DFT results

Calculations on LiNbCoAl (F-43m) with PBEsol+DMFT yield a calculated band gap of 0.52 eV.
With PET-OMat-S (machine-learned potential), we obtain for Hf3Co2Ga3 (P-62m) a lowest optical phonon at the zone centre (negative if imaginary) of 89.56 cm⁻¹.
With vdW-DF2, we obtain for Mo3VS8 (P-6m2) (-1.5% biaxial strain in the (0001) plane) a magnetic moment of 0.08 μB/atom.
With r2SCAN+D3(BJ), we obtain for HfSn2SSe5 (#156) (uniaxially strained by +1.5% along [1-100], zero transverse strain) an electron effective mass of 0.42 m_e.
Calculations on UBi2O6 (#164) (under biaxial strain of +3% in the (0001) plane, other dimensions fixed) with HISS yield a calculated band gap of 3.50 eV.
With PET-OMat-S (machine-learned potential), we obtain for Mg4ZrTiFe2Rh8 (I4/mmm) a shear modulus (Hill average) of 68.93 GPa, a Young's modulus (Hill average) of 179.9 GPa, an elastic constant C11 of 227.0 GPa, an elastic constant C12 of 116.0 GPa, an elastic constant C13 of 116.5 GPa and an elastic constant C33 of 229.1 GPa.
With GGA-PBEsol, we obtain for Mg2HgS2Te (Cm) a volume of 26.5 Å³/atom.
Calculations on RuCu3Al6 (#156) with HSE yield a volume of 15.0 Å³/atom.
Calculations on Rh5Pt (#189) with RPA@r2SCAN yield a formation energy of 0.02 eV/atom.
With MACE-MPA-0 (machine-learned potential), we obtain for Li7NbO6 (#146) ((11-20) biaxial strain, ε = +1%) an energy relative to the unstrained cell of 1.055 meV/atom and a mean in-plane stress, positive in tension of 1.747 GPa.
With HSE, we obtain for LiCr2IO6 (#146) a volume of 10.8 Å³/atom.
Calculations on SnCdZn5O7 (#160) with MACE-MPA-0 (machine-learned potential) yield a lowest optical phonon at the zone centre (negative if imaginary) of 13.08 cm⁻¹.
Calculations on La3ZrIr2Rh2 (#99) with r²SCAN yield a formation energy of -0.71 eV/atom.
Calculations on MnPt2Ni5 (#65) (at the lattice parameters of MnFe2Ni5) with SCAN yield a density of states within about 0.2 eV of the Fermi level of 0.786 states/eV per atom, a spin polarisation near the Fermi level of -45.88 % and a largest spin moment on one atom of 3.487 μB.
Calculations on SrCa2Pd9 (#166) with MACE-MPA-0 (machine-learned potential) yield a shear modulus (Hill average) of 37.39 GPa, a Young's modulus (Hill average) of 98.59 GPa, an elastic constant C11 of 141.8 GPa, an elastic constant C12 of 68.35 GPa, an elastic constant C13 of 59.15 GPa and an elastic constant C33 of 158.6 GPa.
With GGA-PBEsol, we obtain for CrTa4NbSi6 (#10) a magnetic moment of 0.15 μB/atom.
Calculations on Mn2Au10AlIn (I4/mmm) (no spin) with r²SCAN yield a density of states within about 0.4 eV of the Fermi level of 1.147 states/eV per atom and an energy relative to the ferromagnetic start of 3495 meV per Mn atom.
Calculations on W2NiPt (Pmmm) with MACE-MPA-0 (machine-learned potential) yield a lowest optical phonon at the zone centre (negative if imaginary) of 66.92 cm⁻¹.
Calculations on B19 MoPt (+1% uniaxial strain parallel to [100]) with MS0 yield a volume of 14.9 Å³/atom.
Calculations on Ti3Cr2 (#139) with r²SCAN yield a formation energy of 0.21 eV/atom.
With GGA-PBEsol, we obtain for Rb3FeO4 (#139) (at the lattice parameters of K3FeO4) (remark: doubtful: two programs disagree under PBEsol) a largest spin moment on one atom of 1.054 μB.
With GGA-PBEsol, we obtain for AuAl3In2Se8 (#81) a volume of 25.4 Å³/atom.
With HSE, we obtain for PdSe (R-3m) a density of states within about 0.2 eV of the Fermi level of 0.433 states/eV per atom and a mean Fermi velocity of 7.979 10⁵ m/s.
Calculations on La3Al15Ti5O37 (#9) with r2SCAN+D3(BJ) (remark: doubtful: the cell isn't fully relaxed) yield a formation energy of -3.30 eV/atom.
With r²SCAN, we obtain for BeMg2Se2Te (P3m1) (remark: without LO-TO splitting) a highest zone-center phonon of 503 cm-1.
With PET-OMat-S (machine-learned potential), we obtain for Sn6GePb5 (P3m1) (remark: without LO-TO splitting) a highest zone-center phonon of 186 cm-1.
Calculations on C8H4As2 (#14) with rVV10 yield a shortest distance from As to its first shell of neighbours of 1.722 Å and a longest distance from As to its first shell of neighbours of 1.722 Å.
Calculations on K5AgO2Se (P4/mmm) (on the lattice of K5AgO2Po) with HISS yield a calculated band gap of 3.17 eV.
With HSE06+D3(BJ), we obtain for InGaAlSe3 (#8) (at the lattice parameters of InGaAlTe3) a calculated band gap of 1.50 eV.
Calculations on UCo4Al (#216) with MACE-MPA-0 (machine-learned potential) yield a shear modulus (Hill average) of 32.37 GPa, a Young's modulus (Hill average) of 91.29 GPa, an elastic constant C11 of 193.6 GPa, an elastic constant C12 of 156.4 GPa, an elastic constant C44 of 46.93 GPa and a Poisson's ratio (Hill average) of 0.410.
With MGGAC, we obtain for CdAg2C2O6 (#147) an electron effective mass of 0.54 m_e.
Calculations on Sn3Zn4SeTe6 (#12) with GGA-PBEsol yield a density of states within about 0.4 eV of the Fermi level of 0.249 states/eV per atom.